First-principles data

Q: What does DFT-PBEsol give for Co4Rh (space group R-3m) (remark: without LO-TO splitting)?
A: The highest phonon wavenumber at q = 0 (without LO–TO splitting) is 283 cm⁻¹.

Task: estimate the optB88-vdW result for ClHYZr(11-20) surface (space group R3m) (d_slab = 3.5 Å) (remark: doubtful: it includes the strain energy of another functional's geometry).
Answer: surface energy 1.06 J m⁻²

Q: What does DFT (r2SCAN) give for a neutral La-on-Mg antisite (La_{Mg}) in LaMgPd (space group P-62m) (27 atoms per supercell)?
A: The average outward displacement of the defect's nearest neighbors is 0.101 Å and the largest host-atom relaxation distance is 0.173 Å.

Task: estimate the hybrid DFT (HSE06) result for Al4InSb5(100) surface (space group I-4m2) (d_slab = 6.6 Å).
Answer: mean NN distance 2.686 Å, height difference between the highest and lowest nuclei in the film 5.103 Å and shortest interatomic distance 2.657 Å